According to r2SCAN+rVV10 with HSE06 band edges, an As antisite on the Te site in tetragonal As2 Cu1 Ga3 Te2 [P-4m2, No. 115] (in the growth that favours it most) has a formation energy with the Fermi level at midgap of 0.19 eV.

According to r2SCAN with HSE06 band edges, H at an interstitial site in tetragonal In2 S3 [I41/amd, No. 141] (in the growth that favours it most) has a formation energy with the Fermi level at midgap of 0.29 eV.